Computed values

We ran PBEsol+DMFT on L12 Mn3Ge (+1.2% uniaxial strain along [001]) and found that its theoretical band gap is 0.00 eV. As measured, unstrained Mn3Ge (phase not stated) has a band gap of 0 eV (a metal, no gap).
We ran r²SCAN+D3(BJ) on Bi1 S2 Sb3 Te4 (space group Pm, no. 6) and found that its V/N is 30.4 Å³/atom.